Calculated properties

With PBE0-D3(BJ)//ωB97X-D3(BJ), we obtain for the gas-phase dissociative ionization e⁻ + AuBr3 → AuBr2 + Br⁺ + 2 e⁻ (remark: not checked against measurements; includes a large, rough spin-orbit shift) a thermochemical reaction threshold ΔE(0 K) of 12.64 eV.
Calculations on a Zn atom (bonded to 4 O; 3.97 Å from the defect) at an O vacancy (charge 0; the missing O was bonded to 2 In and 1 Ga; nearest metals In at 1.7 Å, In at 1.8 Å, Ga at 2.2 Å, Ga at 2.9 Å and In at 3.4 Å) in amorphous InGaZnO₄ with a low mass density of 5.24 g cm⁻³ with LAK on r²SCAN geometries (remark: such values missed their lab check; a learned potential made the glass) yield a ⁶⁷Zn quadrupolar coupling constant C_Q of 31.5 MHz.